Simulation summary

RPBE ΔSCF on r2SCAN+rVV10 geometries predicts that a Ru atom (bonded to H and 6 C, and to 3 Rh of the surface) of intact adsorbed Ru(EtCp)2 on bare Rh(111) (coverage 1.01 per nm²) (remark: not checked against measurements; partly dissociated, with a bond stretched by over 18%; less sure for a transition metal in a compound) has a core-level Ru 3d5/2 binding-energy shift (relative to Ru bonded to 10 C in gaseous Ru(EtCp)2, after adding the adsorbate-free surface's work function) of -0.75 eV.

r2SCAN+rVV10 gives the band of the symmetric Hf-N stretch of NH2 bonded to Hf (one mode per cell) at the reacting site after the step N-Hf(NH2)(NEtMe)2* + NH3 → N-Hf(NH2)2(NEtMe)* + HNEtMe (earlier: Hf(NEtMe)4 binds at N-H and loses NEtMe as HNEtMe, then NH3 replaces the grafted group's NEtMe with NH2, releasing HNEtMe) on (0001) surface of β-Si₃N₄ bearing 6.0 NH₂ and 6.0 NH per square nanometer (1.5 nm² surface cell) (remark: the product may have lower forms) a mean length of the stretching bonds of 2.050 Å and a Cartesian force constant between the bond's two atoms (along the bond) of 16.2 eV/Å².

rev-vdW-DF2 gives the dissociation of adsorbed HI into adsorbed H and I on Ir(111) with 13.6 preadsorbed F atoms per nm² (supercell area of 1.03 nm²) (remark: this method missed its lab check on clean surfaces' barriers; an adsorbed state may be short-lived) an activation barrier from the adsorbed reactant of 0.25 eV.

harmonic transition-state theory on r2SCAN+rVV10//rev-vdW-DF2 predicts that the dissociation of adsorbed CH₃CH(CH₃)OH to adsorbed CH₃C(CH₃)OH and H on Ru(0001) with 2.5 preadsorbed acetylacetonate ligands per nm² (1.59 nm² cell, acac: acetylacetonate) (remark: the same calculation in rev-vdW-DF2 missed its lab check on clean surfaces' barriers; the barrier may be too high, as the path starts above the reactants' lowest state; may be too fast, as any rise to the separated fragments isn't counted) has a log10 of the forward rate constant in s⁻¹ (200 °C) of 0.0, a log10 of the forward rate constant in s⁻¹ (300 °C) of 2.3, a log10 of the forward rate constant in s⁻¹ (400 °C) of 3.9 and a log10 of the reaction probability per collision from the gas (300 °C, if the layer doesn't block it) of -8.3.

ωB97M-V//ωB97X-D3(BJ) gives gaseous YH(NMe2)2 (name: bis(dimethylamido)hydridoyttrium) a change in the cation's energy on relaxing from the neutral's geometry of -0.57 eV and a change in the anion's energy on relaxing from the neutral's geometry of -0.21 eV.

HSE06 predicts that vanadium (V, which isn't a vacancy) on Si's site next to interstitial H in 4H-SiC (P63mc) (on the quasi-cubic site of Si, net spin 1 μB at charge +1 and 2 μB at charge 0) has a mass-weighted displacement ΔQ between the charge states (+1/0) of 2.21 amu^½ Å and a largest displacement of an atom between the charge states (+1/0) of 0.33 Å.

G0W0@ωB97X-D3(BJ)//ωB97X-D3(BJ) predicts that gaseous Al(NMe2)2 (name: bis(dimethylamido)aluminium) (remark: not checked against measurements) has a binding energy of occupied level 7 (counted from the highest, with levels of like energy grouped) of 12.9 eV, a binding energy of occupied level 8 (counted from the highest, with levels of like energy grouped) of 13.7 eV, a binding energy of occupied level 9 (counted from the highest, with levels of like energy grouped) of 14.9 eV, a binding energy of occupied level 10 (counted from the highest, with levels of like energy grouped) of 15.1 eV, a binding energy of occupied level 11 (counted from the highest, with levels of like energy grouped) of 15.4 eV and a binding energy of occupied level 12 (counted from the highest, with levels of like energy grouped) of 15.6 eV.

BEEF-vdW on rescaled rev-vdW-DF2 geometries predicts that Ni in place of one Si atom in the top plane of the Si/Ti-terminated C54-TiSi2(131) surface (axes a < b < c, Ni relaxes off the site) (remark: the same calculation in rev-vdW-DF2 missed its lab check on pure metals) has a substitution energy (Ni taken from ferromagnetic solid Ni, Si returned to solid Si) of 0.80 eV and a segregation energy (from the like site 4.6 Å deep, negative if this site is favored) of -0.33 eV.